First-principles data

Formula & Symmetry & Theory & Shear modulus G [GPa] & Modulus of elasticity [GPa] \\
\hline
GaCo$_4$Ti$_3$ & P4/mmm & r²SCAN & 96 & 242 \\
GaAlSb2 & R3m & PBEsol & 30 & 76 \\
Fe2Pd3 & Cmcm & r²SCAN & 43 & 120 \\
Sc$_4$GeS$_2$ & Cmcm & r2SCAN+rVV10 & 53 & 135 \\
Ba$_2$OTe & P4/nmm & r²SCAN & 17 & 44 \\
ZnNi$_5$Fe$_4$ & C2/m & r²SCAN & 76 & 199 \\
Sc4Te5Se & C2/m & r2SCAN+rVV10 & 26 & 64 \\
PdLaAs & P6$_3$/mmc & r²SCAN & 42 & 110 \\